Task: estimate the RPBE//r²SCAN+rVV10 result for a full inhibitor layer of butanal (bound by butanal → C4H7O* + ½ H2) on Ru (0001), bare (1.57 nm² supercell, coverage of 3.8 molecules/nm²) (remark: r2SCAN+rVV10 missed its lab check on layers' densities and losses).
Answer: average energy change of the reaction per molecule 0.41 eV and adsorption reaction energy of the weakest-bound molecule in the layer (negative = exothermic) 0.87 eV

Task: estimate the r2SCAN result for O vacancy in amorphous In–Ga–Zn–O with a cation ratio In:Ga:Zn of 1:4:1 (174-atom supercell, sample 1, EF at the CBM, referenced to ½O2) (remark: a learned potential made the glass; not checked against measurements; corrected for the glass's own relaxation).
Answer: ΔEf of the most stable configuration among the sites, q = 0 3.07 eV

Q: What does ωB97M-V//r²SCAN+rVV10 give for the ligand transfer F* + SiHCl(CH3)2 → Cl* + SiHF(CH3)2, which hands Cl to a top Mg atom (originally bonded to 5 F) on (110) MgF2 (1.58 nm² slab cell) (remark: r2SCAN+rVV10 missed its lab check on barriers)?
A: The E(TS) − E(adsorbed state) is 0.83 eV, the saddle-point energy relative to the separated reactants is -0.16 eV and the energy barrier of the back reaction from the adsorbed products is 0.47 eV.

Q: What does r2SCAN give for an O atom (bonded to 3 Ga; 3.33 Å from the defect) at interstitial H (charge +1; as a hydroxyl; nearest metals Ga at 2.3 Å, Ga at 2.4 Å, Ga at 2.5 Å, Ga at 2.8 Å and Ga at 3.4 Å) in a-InGaO (In:Ga = 1:5) (remark: not checked against measurements; a learned potential made the glass; includes a lasting rearrangement of the glass; without the cell's charged background, about 0.2 eV higher per unit of positive charge; with the core hole its sign may differ)?
A: The initial-state ΔBE(O 1s) vs. the O mean in the defect-free film is -0.31 eV and the defect-induced initial-state shift in the O 1s binding energy of the same atom is 0.19 eV.

Task: estimate the HSE06 result for the H-B pair (H_i–B_Si) in α-quartz SiO2 in P3221, trigonal (minimum-energy configuration at every charge state) (remark: the supercell may bias an open shell's anisotropy; not checked against measurements).
Answer: formation enthalpy change ΔHf of the defect (q = +1, EF = E_VBM) at -1.5% hydrostatic volumetric strain -45 meV, formation enthalpy change ΔHf of the defect (q = +1, EF = E_VBM) at +1.5% hydrostatic volumetric strain 49 meV, strain-induced shift in formation energy under -2% in-plane biaxial strain on (001), q = +1, EF = E_VBM -95 meV, strain-induced shift in formation energy for the lowest-energy defect orientation, uniaxial stress along [100], -1% strain, q = +1, EF = E_VBM -27 meV and strain-induced shift in formation energy for the lowest-energy defect orientation, uniaxial stress along [100], +1% strain, q = +1, EF = E_VBM 31 meV

Q: What does RPBE-D3//r²SCAN+rVV10 give for Al(NMe2)3 adsorbed on bare anatase TiO2(101) (coverage 0.86 per nm², reacted: split into AlC4H12N2 (on O and Ti) and C2H6N (on Ti), 1 Al-N bond opened) (remark: not checked against measurements; counts from the monomer, though the vapour can be largely dimers; other products may be lower)?
A: The adsorption energy with surface reaction, referenced to the gas-phase molecule (exothermic negative) is -3.03 eV.

Task: estimate the rev-vdW-DF2//r²SCAN+rVV10 result for the reaction Y(NH3)* + 3 F* → Y vacancy + YF3(NH3)(g) at a top Y atom (originally bonded to 8 F) on (010) YF3 (1.66 nm² slab cell) (remark: not checked against measurements).
Answer: desorption energy of the etching product 5.32 eV

Task: estimate the r²SCAN-D4//ωB97X-D3(BJ) result for ion-pair production in the gas phase (e + CdBr2 → CdBr⁺ + Br⁻ + e) (remark: not checked against measurements).
Answer: Eth (thermochemical, 0 K) 8.65 eV

Task: estimate the r²SCAN+rVV10 result for a single Zr adatom on suspended graphene with a Stone–Wales (55-77) defect (activated state for permeation through the membrane) (remark: the atom heals the defect; the spin state depends on the k-mesh).
Answer: m_Hirshfeld(Zr) 0.00 μB and spin moment of the whole cell (N↑ − N↓) 1.03 μB

Q: What does r²SCAN+rVV10 give for the reaction HfCp(OMe)3 → Hf(OMe)3* + C5H5* (HfCp(OMe)3 = (cyclopentadienyl)trimethoxohafnium) on Cu (111), bare (in-plane cell area 0.88 nm²) (remark: crowded by its periodic images)?
A: The partial charge of the reacting Hf atom at the transition state from Bader analysis is 2.37 e.

Task: estimate the dielectric-dependent range-separated hybrid r²SCAN result for intralayer B interstitial in free-standing monolayer 2H-MoTe2.
Answer: preferred charge state when the Fermi level lies at the middle of the band gap 0.00 e, most positive stable charge state 1 e and smallest stable q (signed) -1 e

Task: estimate the r²SCAN ΔSCF result for an O atom (of a hydroxyl; neighbours Zn at 1.94 Å (which has 4 O), In at 2.11 Å (5 O); H at 0.990 Å; 0.99 Å from the defect) at interstitial H (charge +1; as a hydroxyl; nearest metals Zn at 2.5 Å, In at 2.6 Å, Ga at 2.9 Å, Zn at 2.9 Å and Zn at 3.1 Å) in amorphous InGaZnO4 (cooled at 3 K/ps) (remark: a learned potential made the glass; includes a lasting rearrangement of the glass; without the cell's charged background, about 0.2 eV higher per unit of positive charge).
Answer: O 1s core-level binding energy shift relative to the O average in the defect-free film 0.98 eV

Q: What does transition-state theory on r²SCAN+rVV10 give for the reaction Hf(NMe2)4 → Hf(NMe2)3* + NMe2* (Hf(NMe2)4 = tetrakis(dimethylamido)hafnium) at a full inhibitor layer of pyridine (bound by pyridine → C5H4N* + ½ H2; 4.6 per nm²) on Mo (110), bare (A = 1.54 nm², P = 10 Pa) (remark: not checked against measurements; a higher saddle may lie on the way; with estimated vibrations)?
A: The log10 of net reaction events per site per second at 150 °C, disregarding competing reactions is -42.0, the log10 of net reaction events per site per second at 250 °C, disregarding competing reactions is -35.2 and the log10 of net reaction events per site per second at 350 °C, disregarding competing reactions is -30.5.

Q: What does RPBE//PBE0-D3(BJ) give for the gas-phase reaction SiCl(CH3)3 → Si(CH2)(CH3)2 + HCl (remark: not checked against measurements)?
A: The enthalpy change for the reaction at 298 K is 286.6 kJ/mol.

Q: What does r²SCAN+rVV10 give for one H2O molecule in hydrogenated amorphous Si network (H12Si108) in which 10% of the atoms are H (at one cell's bottleneck, in a ring of 8 Si atoms, centred 1.77 Å from the nearest atom of the undisturbed glass, closest contact O to Si 1.91 Å, at the transition state) (remark: a learned potential made the glass; bonds of the glass change; for the intact gas, which may also react with the glass; a lower path may be missing)?
A: The 7th highest harmonic eigenfrequency of the guest with the glass immobilised is 350 cm⁻¹ and the 8th highest harmonic eigenfrequency of the guest with the glass immobilised is 280 cm⁻¹.

Task: estimate the r²SCAN with semicore states result for a Zn atom (bonded to 4 O at 1.91 to 2.01 Å) in amorphous In-Zn oxide (In:Zn = 1:1) (defect-free, quenched sample 1) (remark: such values missed their lab check; a learned potential made the glass).
Answer: ⁶⁷Zn quadrupolar coupling constant C_Q 9.9 MHz